Simulation summary

Crystal; Symmetry; System; Functional; Remark; Result
Zr₄Cu; I4/mmm, no. 139; -; HSE06; -; min. optical phonon freq. at Γ (imag. as negative) 81.89 1/cm
Ta2CO; P4/mmm; -; PBEsol; -; volume 10.9 Å³/atom
Zn2Hg2SeTe3; P3m1; -0.8% biaxial strain in the (10-10) plane; PBEsol; -; volume 29.5 Å³/atom
AcLuO₂Se; C2/m, no. 12; -; r2SCAN; -; volume 19.6 Å³/atom
CsYO₂; R-3m, no. 166; -; r2SCAN; without LO-TO splitting; highest phonon wavenumber at q = 0 (without LO–TO splitting) 466 1/cm
MgBeGe₂P₄; I-4, no. 82; -; r2SCAN; -; calculated bandgap energy 1.48 eV
ZrCoZn; Cmcm, no. 63; -; PBEsol; -; volume 14.9 Å³/atom
alpha-oxygen; -; at 1.5 GPa; MN15-L; -; largest local magnetic moment (spin contribution) 0.841 μ_B